We ran PBEsol on a S<sub>i</sub><sup>×</sup> center in monoclinic Cd<sub>5</sub>S<sub>2</sub>SeTe<sub>2</sub> (Cm) (30-atom supercell, referenced to the pure elements) and found that its formation energy E<sub>f</sub> is 0.9 eV.
We ran BLYP on a Cu<sub>Sn</sub><sup>×</sup> center in hexagonal Cu<sub>3</sub>Sn (P6<sub>3</sub>/mmc) (24-atom host supercell, Cu-rich regime) (remark: doubtful: it includes the strain energy of another functional's geometry) and found that its formation energy E<sub>f</sub> is -0.3 eV.
When a V<sub>Al</sub><sup>×</sup> center (site 3 of 3) in trigonal Al<sub>6</sub>P<sub>5</sub>N (P31m) (36-atom supercell, referenced to the pure elements) is calculated with PET-OMat-S (machine-learned potential), the formation energy E<sub>f</sub> is 4.5 eV.
We ran PBE on an Au<sub>Cu</sub><sup>×</sup> center in rhombohedral Mg<sub>2</sub>AuCu<sub>3</sub> (R-3m) (biaxially strained by -0.75% in the (0001) plane ({111} in cubic notation), cell of 24 atoms, elemental reference states) and found that its formation energy E<sub>f</sub> is -0.2 eV.
We ran PBEsol on a Ga<sub>Si</sub><sup>×</sup> center in tetragonal Li<sub>2</sub>Ga<sub>2</sub>SiGe (P-4m2) (24-atom supercell, referenced to the pure elements) and found that its formation energy E<sub>f</sub> is -0.3 eV.
We ran SevenNet-0 (machine-learned potential) on a V<sub>K</sub><sup>×</sup> center in orthorhombic potassium chloride (Immm) (biaxially strained by -1% in the (110) plane, supercell of 32 atoms, chlorine-rich) and found that its formation energy E<sub>f</sub> is -0.6 eV.
When a V<sub>N</sub><sup>×</sup> center (next to 6 Zr) in trigonal ZrNbN<sub>2</sub> (P-3m1) (32-atom supercell, referenced to the pure elements) is calculated with PET-MAD-S 1.6 (machine-learned potential), the formation energy E<sub>f</sub> is 3.7 eV.
When a Li<sub>i</sub><sup>×</sup> center in orthorhombic Cs<sub>2</sub>SiAs<sub>2</sub> (Ibam) (30-atom supercell, referenced to the pure elements) is calculated with LDA (remark: doubtful: it includes the strain energy of another functional's geometry), the formation energy E<sub>f</sub> is 0.6 eV.
We ran PBEsol on a Ga<sub>Al</sub><sup>×</sup> center (site 2 of 2) in trigonal InGaAlN<sub>3</sub> (P3m1) (36-atom supercell, referenced to the pure elements) and found that its formation energy E<sub>f</sub> is 1.7 eV.
When a V<sub>Ca</sub><sup>×</sup> center in tetragonal SrCa (P4/mmm) (32-atom host supercell, Sr-rich regime) is calculated with PET-OMat-S (machine-learned potential), the formation energy E<sub>f</sub> is 0.8 eV.
We ran SevenNet-0 (machine-learned potential) on a neutral H interstitial in Ta4Co2N (Fd-3m) (28-atom cell, from the pure elements) and found that its formation energy E<sub>f</sub> is -0.6 eV.
When a neutral Bi vacancy in GeBi2Te4 (R-3m) (28-atom cell, from the pure elements) is calculated with rev-vdW-DF2, the formation energy E<sub>f</sub> is 2.2 eV.